Calculated properties

When the Br interstitial (Br_i) in orthorhombic lanthanum indate is calculated with r2SCAN meta-GGA (remark: with one O atom pushed out of its site, with the framework broken), the Br binding energy (one added atom) is -4.72 eV.
We ran r2SCAN meta-GGA on interstitial Br in CoAl3 (C2/m) (remark: with the framework broken) and found that its Br binding energy (one added atom) is -2.33 eV.
When the Br interstitial (Br_i) in monoclinic Al19Co6 (C2/m) is calculated with r2SCAN meta-GGA (remark: with one Al atom pushed out of its site, with the framework broken), the Br binding energy (one added atom) is -1.34 eV.
We ran r2SCAN meta-GGA on the Br interstitial (Br_i) in tetragonal Sc3Ge2 (P4/mbm) and found that its Br binding energy (one added atom) is 0.55 eV, its relaxation volume of one Br interstitial is 16.5 Å3 and its change in total cell magnetisation on addition of one bromine atom is -0.47 Bohr magnetons.
When interstitial Br in Ga2Ti5N3 (R-3m) is calculated with r2SCAN meta-GGA (remark: with one Ga atom pushed out of its site, with the framework broken), the Br binding energy (one added atom) is -3.58 eV.